Computed values

Compound & Symmetry & Case & Functional & Remark & Result \\
\hline
IrLa$_{6}$O$_{12}$ & R$\bar{3}$ & (11$\bar{2}$0) slab, outermost layer La, subsurface O, from the bulk band edges & r²SCAN & - & CBM depth below vacuum 2.5 eV \\
zinc selenide & - & Au hopping between interstitial positions, singly positive & RPA+ on r²SCAN's orbitals & this method missed its lab check & ΔE$_{m}$ for three-dimensional migration 0.30 eV \\